First-principles data

BLYP predicts that S replacing Te (STe) (site 1 of 2) in LaCsTe₂ (space group R3m, No. 160) (1-in-14 replacement) (remark: doubtful: it includes the strain energy of another functional's geometry) has a substitution energy of -0.6 eV.
r²SCAN gives Si replacing Sn (SiSn) (site 4 of 4) in Sn₈Cu₃Au₅ (space group P3̄m1, No. 164) (1-in-24 replacement) a substitution energy of 0.8 eV.
BEEF-vdW predicts that Ta replacing Ge (TaGe) in thortveitite-type In₂Ge₂O₇ (1-in-8 replacement) (remark: doubtful: it includes the strain energy of another functional's geometry) has a substitution energy of -3.3 eV.
vdW-DF-cx gives Cu replacing Au (CuAu) in AlAu₂Hf₃ (space group Fd3̄m, No. 227) (1-in-8 replacement) (remark: doubtful: it includes the strain energy of another functional's geometry) a substitution energy of 0.6 eV.
r2SCAN+D3(BJ)-ATM predicts that Mg replacing Cd (MgCd) in ordered Cd₀.₂₅Zn₀.₇₅O (space group Pmn2₁, No. 31) (1-in-4 replacement) has a substitution energy of -3.4 eV.
r²SCAN gives Ga replacing Au (GaAu) (site 2 of 3) in Sn₃InAu₄Sr₂ (space group C222, No. 21) (1-in-12 replacement) a substitution energy of 0.2 eV.
HSE gives Se replacing Te (SeTe) (site 2 of 4) in SnPb₅Te₆ (space group P2/m, No. 10) (1-in-12 replacement) (remark: doubtful: it includes the strain energy of another functional's geometry) a substitution energy of -0.2 eV.
r²SCAN gives Si replacing Sn (SiSn) in SnIr (space group P3̄m1, No. 164) (1-in-18 replacement) a substitution energy of -0.7 eV.
GGA-PBEsol gives Ge replacing Ga (GeGa) (8-fold site) in Al₄Ga₃Ba (space group P4/mmm, No. 123) (1-in-24 replacement) a substitution energy of 0.2 eV.
MACE-MPA-0 (machine-learned potential) predicts that Cr replacing Mo (CrMo) (site 2 of 2) in MoTiC (space group R3m, No. 160) (1-in-8 replacement) has a substitution energy of 0.4 eV.
vdW-DF-cx predicts that Sn replacing Bi (SnBi) in BiIrSe (space group P2₁3, No. 198) (1-in-8 replacement) (remark: doubtful: it includes the strain energy of another functional's geometry) has a substitution energy of -0.1 eV.
MACE-MPA-0 (machine-learned potential) gives Ca replacing Ba (CaBa) in CuBaAs (space group P2₁3, No. 198) (1-in-16 replacement) a substitution energy of 0.2 eV.
r2SCAN+D3(BJ) gives Pb replacing Sn (PbSn) in Sn₂TaS₄Se₂ (space group P3̄m1, No. 164) (1-in-8 replacement) a substitution energy of 1.3 eV.
PET-OMat-S (machine-learned potential) gives Si substituting for Cr in CrIr3 (space group Pm-3m) (1 in 8) a substitution energy of 0.1 eV.
GGA-PBEsol predicts that Ge substituting for Si in Cu4NiSi2S7 (space group P1) (1 in 4) has a substitution energy of 0.8 eV.
optPBE-vdW predicts that C replacing N (C_{N}) (next to 6 Ta) in VTa₂N₃ (space group P6̄m2, No. 187) (1-in-12 replacement) (remark: doubtful: it includes the strain energy of another functional's geometry) has a substitution energy of 1.9 eV.
GAM gives Bi substituting for Ni in NiB2SiO6 (space group R-3) (1 in 7) (remark: doubtful: it includes the strain energy of another functional's geometry) a substitution energy of -0.4 eV.
MACE-MPA-0+D3(BJ) (machine-learned potential) predicts that S replacing Se (SSe) (site 3 of 4) in SiSe₂ (space group P2₁/c, No. 14) (1-in-32 replacement) has a substitution energy of -0.4 eV.
GGA-PBEsol predicts that Mo substituting for Ti in Mg2TiGa (space group P4/mmm) (1 in 8) has a substitution energy of 0.9 eV.
GGA-PBEsol gives Se substituting for O (site 3 of 3) in CaNb3O6 (space group Immm) (1 in 24) a substitution energy of 4.9 eV.
vdW-DF-cx gives Sb substituting for Ge in Ba4GeTeI2 (space group P2/m) (1 in 4) (remark: doubtful: it includes the strain energy of another functional's geometry) a substitution energy of -1.5 eV.
r²SCAN gives Te replacing Ge (TeGe) (site 2 of 2) in GeS₂ (space group Fdd2, No. 43) (1-in-12 replacement) a substitution energy of 2.3 eV.
PET-OMat-S (machine-learned potential) gives Ca replacing Cu (CaCu) in ZnCu₂SiS₄ (space group Pmn2₁, No. 31) (1-in-8 replacement) a substitution energy of -1.8 eV.
HSE predicts that Hf replacing Ti (HfTi) in spinel TiS₂ (1-in-16 replacement) (remark: doubtful: it includes the strain energy of another functional's geometry) has a substitution energy of -0.8 eV.
MS-B86bl predicts that Pt substituting for Ni in NbNi2Zn3 (space group P4/mmm) (1 in 8) (remark: doubtful: it includes the strain energy of another functional's geometry) has a substitution energy of -0.6 eV.
r²SCAN gives Ni replacing Al (NiAl) (4-fold site) in Al₃Pt₄Sr₂Si (space group C222, No. 21) (1-in-9 replacement) (remark: doubtful) a substitution energy of 1.3 eV.
SCAN gives Hg replacing Ga (HgGa) (next to 3 As and 1 P) in Al₃Ga₃PAs₅ (space group Pmm2, No. 25) (1-in-6 replacement) (remark: doubtful: it includes the strain energy of another functional's geometry) a substitution energy of 1.7 eV.
GGA-PBEsol gives In substituting for Cd in MgCd2HgTe4 (space group Amm2) (1 in 8) a substitution energy of 0.8 eV.
r²SCAN predicts that Co substituting for Al (site 1 of 3) in TaRh4Al5 (space group P4/mmm) (1 in 20) has a substitution energy of 2.2 eV.
r²SCAN gives Ti replacing Si (TiSi) in Mg₂SiO₄ (space group Cmc2₁, No. 36) (1-in-10 replacement) a substitution energy of -1.2 eV.
r2SCAN+rVV10 gives W replacing Ta (WTa) in Zn₂PtTa (space group P4mm, No. 99) (1-in-8 replacement) a substitution energy of 0.7 eV.
r²SCAN predicts that Mn substituting for Zn (site 1 of 2) in Mg2Zn3O5 (space group Cm) (1 in 9) has a substitution energy of -0.4 eV.